[vdW-DF3-opt2] AgCuIn2S4(100) (I-42m, tetragonal), film 11.3 angstroms in thickness (remark: doubtful: it includes the strain energy of another functional's geometry): surface energy = 1.01 J/m2
[DFT-PBEsol] Ti6Al2O(0001) (P-3m1, trigonal), film 9.3 angstroms in thickness: surface energy = 2.39 J/m2
[optB88-vdW] SnHg3S4(100) (I-42m, tetragonal), film 12.0 angstroms in thickness (remark: doubtful: it includes the strain energy of another functional's geometry): surface energy = 0.62 J/m2
[DFT-PBEsol] Ta2MoCo(110) (P4/mmm, tetragonal), film 8.9 angstroms in thickness: surface energy = 2.66 J/m2
[optB88-vdW] TlHClBr (Cm), (010) surface, 15.0 Å film (remark: doubtful: it includes the strain energy of another functional's geometry): surface energy = 0.16 J/m2
[vdW-DF-C09] AuSnBi(110) (F-43m, cubic), film 9.7 angstroms in thickness: surface energy = 0.74 J/m2
[DFT-PBEsol] Nb2CoSi2(010) (C2/m, monoclinic), film 3.7 angstroms in thickness: surface energy = 2.78 J/m2
[DFT-PBEsol] Sc5MnCu4(110) (P4/mmm, tetragonal), film 6.7 angstroms in thickness: surface energy = 1.48 J/m2
[EAM (force field)] L12 Pt3Ag(311) (Pm-3m, cubic), film 4.8 angstroms in thickness: surface energy = 1.92 J/m2
[DFT-r2SCAN] InSn3Bi(010) (P2_1/m, monoclinic), film 6.0 angstroms in thickness (remark: doubtful: it includes the strain energy of another functional's geometry): surface energy = 0.33 J/m2
[DFT-r2SCAN] CaScB4(11-20) (P6/mmm, hexagonal), film 9.5 angstroms in thickness: surface energy = 2.10 J/m2
[HSE12s] Zr2Al3(110) (P4/m, tetragonal), film 9.4 angstroms in thickness (remark: doubtful: it includes the strain energy of another functional's geometry): surface energy = 2.29 J/m2